According to optB88-vdW//rev-vdW-DF2, the reaction Al(N(CH3)2)(C2H5)2* → Al(N(CH3)2)(C2H5)* + C2H5* on Al-terminated D023-ZrAl3(110) (remark: this method puts whole depositions too far uphill) has a reaction energy with each species adsorbed separately of -0.20 eV.
According to optB86b-vdW on r2SCAN geometries, Si diffusing by the vacancy mechanism in Al2Pt in Fm-3m, #225 (on Al's site, paired with a vacancy of Al) (remark: not checked against measurements; activation energies built on it missed their lab check) has an E_m (3D) of 1.34 eV and an E_saddle,max (solute hops) − E_min (solute–vacancy pair) of 1.34 eV.
At the r2SCAN meta-GGA level, a pair made of a C-for-Si substitution and an Al-for-Si substitution in alpha-quartz O2Si (net spin 1 μB at charge 0 and 0 μB at charge -1) (remark: such energies were too low in their lab check) shows a photon energy of vertical emission on electron capture at charge 0, if radiative of 3.00 eV and an E_abs for hole photoemission to the valence band from q = 0 (vertical) of 3.61 eV.
According to HSE06 on r2SCAN geometries, an O atom (bonded to 1 In and 3 Zn; 3.05 Å from the defect) at an O vacancy (charge +2; the missing O was bonded to 1 In and 3 Zn; nearest metals Zn at 2.2 Å, Zn at 2.4 Å, Zn at 2.4 Å, In at 2.6 Å and Zn at 3.1 Å) in amorphous indium zinc oxide with an atomic In:Zn ratio of 1:3 (remark: such values missed their lab check; a learned potential made the glass) has a ¹⁷O QCC (C_Q) of 3.12 MHz.
At the DD-PBE0 on HSE06 geometries level, a pair made of a Zr-for-Al substitution and a Zn-for-Al substitution in w-AlN (charge -1, spin 1/2, about Cs symmetry, nucleus: N with 3 Al at 1.84 to 1.87 Å and 1 Zr at 2.13 Å, 2.13 Å from the atom with the most spin, mean of 2 alike) shows an isotropic part of the nitrogen-14 hyperfine tensor of -1.17 MHz, a dipolar hyperfine coupling T of ¹⁴N (A∥ = A_iso + 2T) of 1.67 MHz, a quadrupolar coupling constant C_Q for nitrogen-14 of -0.73 MHz and a Voronoi atomic spin population ρ of 0.047 electrons.
According to r2SCAN on HSE06 geometries, Pt on Zr's site in monoclinic ZrO2 in P21/c (charge +1, spin 1/2, about C1 symmetry, nucleus: O with 1 Pt at 1.93 Å and 2 Zr at 2.34 to 2.38 Å, with the most spin) (remark: in a test radical the isotropic part was over 25% off the all-electron value) has a ¹⁷O isotropic hyperfine coupling constant of -63.3 MHz and a ¹⁷O dipolar hyperfine coupling T (A∥ = a_iso + 2T) of -75.3 MHz.
According to r2SCAN+rVV10, the band of the skeletal bend at N bonded to two C, Ru and Ti (mixed with the Ti-N stretch of N bonded to two C, Ru and Ti; the higher in wavenumber of 2 such; one mode per cell) at the reacting site after the step Ti(NMe2)4 → Ti(NMe2)3* + NMe2* on Ru(0001), with a quarter layer of O in hcp hollows (2×2) (1.0 nm² cell) (remark: the product may have lower forms) has a fraction of the band's vibrational character from the assigned motion of 30 %.
According to HISS, an O vacancy near the interface of orthorhombic HfO2(100) on amorphous SiO2 (2.1 Å into the amorphous SiO2 from interface 2, at a site bonded to 2 Si) (remark: one site in one model; not converged with the cell's size; the same calculation in HSE06 missed its lab check) has a Fermi energy, from the orthorhombic HfO2 VBM, at which charge states +2 and 0 are equally stable of 2.07 eV.
At the rev-vdW-DF2 level, Al-terminated Al3Ti(110) with subsurface interstitial O (the most weakly bound atom of an adsorbed layer of 5.7 O atoms/nm² (4 per cell), with the others left on the surface, most stable site 2.15 to 5 Å deep) shows a lowest of the three vibrational frequencies of O (host atoms fixed) of 406 cm-1, a vibrational wavenumber of O in the frozen host (intermediate mode of three) of 425 cm-1 and an O local vibrational mode (LVM) frequency, highest of three, host frozen of 536 cm-1.
At the r2SCAN+rVV10 level, the band of the Si-N stretch of N bonded to two C, Hf and Si (one mode per cell) at the reacting site after the step HfCp(NMe2)3 → Hf(C5H5)(NMe2)2* + NMe2* on bare buckled-dimer Si(100)-p(2×2) surface (1.2 nm² cell) (remark: the product may have lower forms) shows a harmonic frequency of 561 cm-1 and a harmonic vibrational frequency upon H-to-D isotopic substitution of 525 cm-1.
According to TASK on r2SCAN geometries, a 3C-SiC crystal (F-43m) with 3.0×10²¹ magnesium atoms per cubic centimeter incorporated on 6.25% of its carbon sites (periodic array of neutral dopants, at the undoped r2SCAN lattice, site symmetry 3m, no spin-orbit coupling) (remark: not checked against measurements; another form is close in energy, and other methods may prefer it; one dopant per cell can't show mixed charge states) has a host-band free-carrier count per dopant of 0.00.
At the ωB97X-D3(BJ) level, the transition state of the gas-phase abstraction Ru(cymene)(chd) + CH3 → Ru(cyclo[C(C(CH3)2)CHCHC(CH3)CHCH])(chd) + CH4 (doublet path; chd: 1,3-cyclohexadiene, cymene: p-cymene) shows a magnitude of ν_imag of 1588 cm-1, a Hirshfeld charge of the first reactant fragment of 0.02 e and an integrated spin density on the atoms of reactant 1 of 0.46.
At the r2SCAN+rVV10 level, an O atom (bonded to H and C) of intact adsorbed HCOOH on pristine bixbyite-type In2O3(111) (coverage 0.56 per nm²) (remark: at best metastable, as a reacted form is lower; a bond of the surface opens) shows a d(O–H) of 0.96 Å, a d(O–C) of 1.41 Å and a height h above the top non-H atom of the adsorbate-free slab of 1.9 Å.
At the RPBE//rev-vdW-DF2 level, the reaction Ir(CH2CHCH2)(CO)3* + O* → Ir(CH2CHCH2)(CO)2* + CO2* on Ir(100) (remark: only an estimate, as no saddle converged) shows an activation barrier with respect to the separately adsorbed reactants of 1.34 eV.
At the r2SCAN meta-GGA level, a W-for-In substitution in cubic InP in F-43m, #216 (net spin 2 μB at charge +1 and 1 μB at charge 0) shows an offset ΔQ of the potential energy curve minima for charge states +1 and 0 of 1.30 amu^½ Å and a maximum atomic displacement between charge states +1 and 0 of 0.04 Å.
According to HSE06 ΔSCF on r2SCAN+rVV10 geometries, a C atom (bonded to 3 H and C; one of 2 alike) of intact adsorbed ZnEt2 on hydroxylated wz-ZnO(0001) (5.6 μ-OH nm⁻²) (coverage 0.92 per nm²) (remark: not checked against measurements; the slab has an unscreened polarization field; at best metastable, as a reacted form is lower; a bond of the surface opens) has a C 1s core-level shift (CLS) relative to C bonded to 3 H and C in gas-phase ZnEt2 of -2.13 eV.
According to DD-PBE0 on HSE06 geometries, a pair made of a Ge-for-Al substitution and a F-for-O substitution in α-Al2O3 in R-3c, #167 (charge -1, spin 1/2, about C1 symmetry, nucleus: O with 3 Al at 1.77 to 1.87 Å, 2.72 Å from the atom with the most spin) (remark: this charge is never the stable one) has a ¹⁷O isotropic hyperfine coupling constant of -41.5 MHz, a ¹⁷O dipolar hyperfine coupling T (A∥ = a_iso + 2T) of -5.15 MHz, a ¹⁷O quadrupole coupling constant of 3.50 MHz and a Voronoi atomic spin population ρ of 0.046 electrons.
At the PBEsol on r2SCAN geometries level, Co migration by the vacancy mechanism in MoSi2 in I4/mmm (on Mo's site, paired with a vacancy of Mo, rich limits set by the pure elements or spontaneous vacancies, ignoring other compounds) (remark: the same calculation in r2SCAN missed its lab check; may not be converged with the cell's size; an upper bound; a lower path may be missing; diffusion in real samples may be far faster) shows an activation energy of diffusion with equilibrium vacancies, Mo-rich of 9.65 eV and an activation energy of diffusion with equilibrium vacancies, Si-rich of 7.84 eV.
At the rev-vdW-DF2 level, CH3CHCH2/PtSi(011) (b < a < c setting, Si-terminated) with 15.8 Si/nm² preadsorbed (1.58 nm² cell) (remark: the surface itself rearranges; the search may have missed a lower arrangement of the layer) shows a net adsorbate charge (Bader partitioning of the electron density) of -1.22 e, an adsorption-induced work function shift Δφ of -0.31 eV and a largest harmonic frequency of the adsorbed species of 3001 cm-1.
According to r2SCAN meta-GGA, H_i in a-In-Mg-Zn-O (In:Mg:Zn = 3:1:2) (remark: a learned potential made the glass; probably too shallow; leaves out levels buried in the valence band) has a site-to-site spread (SD) of the occupied H Kohn-Sham eigenvalue, charge state -1 of 0.12 eV.
At the DD-r2SCAN level, a pair made of interstitial N and a Ti-for-Hf substitution in baddeleyite-type HfO2 (net spin 0 μB at charge +3 and 1 μB at charge +2, in a metastable form at charge +3) (remark: such values missed their lab check) shows an E(q = +3, R_eq of q = +2) − E(q = +3, R_eq of q = +3) of 1.41 eV, a HR factor, q = +3, starting at the q = +2 geometry of 31, a ħω_eff, charge state q = +3, along the +3/+2 configuration coordinate of 40 meV, an E(q = +2, R_eq of q = +3) − E(q = +2, R_eq of q = +2) of 1.49 eV, a HR factor, q = +2, starting at the q = +3 geometry of 34 and a ħω_eff, charge state q = +2, along the +3/+2 configuration coordinate of 39 meV.
At the r2SCAN on r2SCAN+rVV10 geometries level, a C atom (in C8H13Pt; bonded to H and 2 C; C-C 1.37 to 1.42 Å) of reacted Pt(MeCp)Me3 (split into C8H13Pt (on Ge and Si) and CH3 (on Si)) on pristine Si0.5Ge0.5(100) with buckled dimers in a p(2×2) arrangement (coverage 0.82 per nm²) (remark: one random arrangement of the alloy; other products may be lower) shows a net Bader charge of the carbon atom in the ground state of -0.06 e.
According to rev-vdW-DF2, HCOO adsorbed on Mo(321) precovered with 2.4 (Cp) per nm² (1.67 nm² cell) (remark: the layer has a lower arrangement that the search missed) has a net adsorbate charge (Bader partitioning of the electron density) of -1.39 e, an adsorption-induced work function shift Δφ of 0.05 eV and a largest harmonic frequency of the adsorbed species of 2952 cm-1.
According to r2SCAN on HSE06 geometries, a pair made of a vacancy on the Ga sublattice and a Si-for-Ga substitution in zinc blende GaP (charge 0, spin 1, about Cs symmetry, nucleus: P with 4 Ga at 2.36 to 2.38 Å, 3.84 Å from the atom with the most spin, mean of 2 alike) has a Voronoi atomic spin population ρ of 0.046 electrons.
According to r2SCAN meta-GGA, a pair made of a vacancy on the O sublattice and an In-for-Sn substitution in tetragonal OSn (charge +1) (remark: such values missed their lab check, which had only other elements) has a Sn 3d core-electron binding energy shift ΔCEBE referenced to defect-free bulk (initial-state model, mean of 2 atoms at a distance of 3.0 Å from the defect centre) of 0.33 eV, a Sn 3d XPS binding energy shift from the pristine host (initial-state approximation, one atom 3.1 Å away from the defect center) of 0.31 eV, a mean Sn 3d BE shift vs. defect-free bulk in the initial-state approximation (2 atoms 3.8 Å from the defect centre, lower-valued of 2 groups at this distance) of 0.04 eV, an average initial-state Sn 3d core-level shift (CLS, binding-energy scale) from pristine bulk for 2 atoms in the shell 3.8 Å from the defect center, higher in value of the shell's 2 environments of 0.12 eV, a Sn 3d core-electron binding energy shift ΔCEBE referenced to defect-free bulk (initial-state model, mean of 2 atoms at a distance of 4.6 Å from the defect centre) of 0.15 eV and a Sn 3d binding energy shift from the defect-free crystal in the initial-state approximation, for one atom 4.8 Å from the defect centre (lower value of 2 site types at this distance) of 0.04 eV.
At the HSE06 + transition-state theory with a kT/h prefactor level, an O vacancy near the a-Al2O3/ZnO(11-20) interface (5.5 Å into the ZnO from interface 1, total charge +2, reaction: H in the O vacancy + H on a nearby anion → the vacancy + H2) (remark: one path at one site in one model; not checked against measurements) shows a log10 of the reverse-reaction rate per second with zero-point vibrational energy correction, 125 °C of 8.0 and a log10 of the reverse-reaction rate per second with zero-point vibrational energy correction, 400 °C of 10.2.
According to r2SCAN+rVV10//rev-vdW-DF2, the reaction Cu(CF3C(O)CC(CF3)O)(vtms)* → Cu(vtms)* + CF3C(O)CC(CF3)O* on Al/Cu-terminated θ-CuAl2(101) (vtms: vinyltrimethylsilane, SiC5H12) (remark: this method puts whole depositions too far uphill; a bond is so stretched that an adsorbate may be little more than its pieces) has a reaction energy with each species adsorbed separately of -0.92 eV.
At the r2SCAN with HSE06 band edges level, interstitial Mo in ordered Mg0.125Zn0.875Se in F-43m, #216 (an ordered alloy) (remark: a lower state may be missing; such peaks were too low in GaN) shows a peak photon energy emitted if hole capture by the +1 charge state is radiative of 1.09 eV.
At the rev-vdW-DF2 level, the reaction RhCl* + H* → Rh* + HCl* on Rh(100) (remark: this method missed its lab check; freeing the products takes more than this barrier; no saddle, and the path may rise further; a reactant or product has no intact minimum) shows an energy of the highest point on the proposed path relative to the reactants adsorbed separately of 1.52 eV.
At the r2SCAN meta-GGA level, IrO2 in P42/mnm, #136 (rutile-type structure, in shear on (110) along [001], other stresses relaxed) (remark: past the first instability in r2SCAN) shows a true shear stress at a shear strain of 31.5% of 31.4 GPa, a true shear stress at a shear strain of 33.9% of 32.3 GPa, a true shear stress at a shear strain of 35% of 32.1 GPa, a true shear stress at a shear strain of 36.8% of 30.9 GPa and a true shear stress at a shear strain of 38.5% of 0.49 GPa.
At the r2SCAN meta-GGA level, the 12 O atoms (those within 4 Å of the defect) at an O vacancy (charge +2; the missing O was bonded to 2 Ga and 1 Zn; nearest metals Zn at 2.5 Å, Ga at 2.9 Å, Ga at 2.9 Å, Zn at 2.9 Å and Ga at 3.1 Å) in amorphous gallium zinc oxide with an atomic Ga:Zn ratio of 1:1 (remark: not checked against measurements; a learned potential made the glass; includes a lasting rearrangement of the glass; without the cell's charged background, about 0.2 eV higher per unit of positive charge) shows a mean initial-state chemical shift in O 1s binding energy with respect to the same sites in the defect-free host of 0.04 eV.
At the HSE06 hybrid DFT level, an O vacancy near the interface of Hf0.5Zr0.5O2/SiO2 on Si(001) (3.6 Å into the amorphous Hf0.5Zr0.5O2 from interface 2, the first interface of SiO2 with Hf0.5Zr0.5O2, at a site bonded to 1 Hf + 3 Zr) (remark: one site in one model; the defect moves or rebonds away from this site) shows a net spin moment, q = +2 of 0.00 Bohr magnetons and a shortest Zr-Hf internuclear distance across the vacancy with the defect in charge state +2 of 3.16 Å.